First-principles data

At the r2SCAN+SOC level, TaGe in Cmmm shows a density of states within about 0.4 eV of the Fermi level of 0.601 states/eV per atom.

According to DFT (PBEsol), Ru2Ge in Immm has a density of states within about 0.4 eV of the Fermi level of 0.970 states/eV per atom, a shear modulus (Hill average) of 57.04 GPa, a Young's modulus (Hill average) of 158.8 GPa, a highest zone-centre vibration of the computed cell of 274.5 cm⁻¹, a Poisson's ratio (Hill average) of 0.392 and a longitudinal speed of sound in a polycrystal of 5.461 km/s.

At the AM05 level, LaAg2Si2 in Fmmm shows a density of states within about 0.4 eV of the Fermi level of 0.275 states/eV per atom.

At the DFT (r2SCAN) level, FeIr2Rh2 in Cm (remark: not the ground state) shows a density of states within about 0.4 eV of the Fermi level of 0.904 states/eV per atom, a spin polarisation near the Fermi level of 3.15 %, a highest zone-centre vibration of the computed cell of 218.7 cm⁻¹, a largest spin moment on one atom of 3.310 μB and an energy of mixing from FeIr4 and FeRh4 in the I4/m structure of -11.40 meV/atom.

According to DFT (r2SCAN), Ni2PtAg3Bi6 in R-3 (biaxially strained by +1% in the (0001) plane) has a density of states within about 0.4 eV of the Fermi level of 0.384 states/eV per atom, an energy relative to the unstrained cell of 1.740 meV/atom and a mean in-plane stress, positive in tension of 1.148 GPa.

According to DFT (PBEsol), Pd2Cd5Au in Cmmm has a density of states within about 0.4 eV of the Fermi level of 0.331 states/eV per atom and a highest zone-centre vibration of the computed cell of 176.5 cm⁻¹.

According to MS-B86bl, BaCa3Zn2 in P4mm has a density of states within about 0.4 eV of the Fermi level of 0.847 states/eV per atom.

At the HISS level, Ce4Mn4SiGe3 in I4mm shows a density of states within about 0.4 eV of the Fermi level of 0.628 states/eV per atom.

At the r2SCAN+SOC level, CaYRh4 in F-43m shows a density of states within about 0.4 eV of the Fermi level of 0.798 states/eV per atom.

At the DFT (PBEsol) level, Pt2RhAuZn2 in I4/mmm shows a density of states within about 0.4 eV of the Fermi level of 0.697 states/eV per atom, a shear modulus (Hill average) of 48.01 GPa, a Young's modulus (Hill average) of 133.7 GPa, a highest zone-centre vibration of the computed cell of 226.9 cm⁻¹, an energy of mixing from Pt3AuZn2 and Rh3AuZn2 in the P4/mmm structure of -0.084 meV/atom and a Poisson's ratio (Hill average) of 0.393.

According to BEEF-vdW, ZrMoCN in P-6 has a density of states within about 0.4 eV of the Fermi level of 0.470 states/eV per atom.

At the DFT (r2SCAN) level, Au2Mn in C2/m shows a density of states within about 0.4 eV of the Fermi level of 0.318 states/eV per atom, a spin polarisation near the Fermi level of -11.71 %, a highest zone-centre vibration of the computed cell of 205.5 cm⁻¹ and a largest spin moment on one atom of 4.212 μB. Experiment gives Au2Mn (CaC2 type, I4/mmm) an ordered moment of 3 μB (for Mn).

According to DFT (PBEsol), Pd9AlIn2 in Immm (+1.6% biaxial strain in the (001) plane) has a density of states within about 0.4 eV of the Fermi level of 0.588 states/eV per atom, an energy relative to the unstrained cell of 4.164 meV/atom and a mean in-plane stress, positive in tension of 2.545 GPa.

At the DFT (PBEsol) level, In5GaN2P2As2 in P1 shows a density of states within about 0.4 eV of the Fermi level of 0.071 states/eV per atom, a shear modulus (Hill average) of 34.23 GPa, a Young's modulus (Hill average) of 89.61 GPa, a highest zone-centre vibration of the computed cell of 502.2 cm⁻¹, an energy of mixing from Ga3NPAs and In3NPAs in the Cm structure of 28.20 meV/atom and a Poisson's ratio (Hill average) of 0.309.

According to r2SCAN+SOC, Hf4RhAu in P4/mmm has a density of states within about 0.4 eV of the Fermi level of 0.571 states/eV per atom.

At the DFT (PBEsol) level, Sc3CoAl4 in Im-3m shows a density of states within about 0.4 eV of the Fermi level of 0.928 states/eV per atom, a spin polarisation near the Fermi level of -30.16 %, a highest zone-centre vibration of the computed cell of 377.5 cm⁻¹ and a largest spin moment on one atom of 1.066 μB.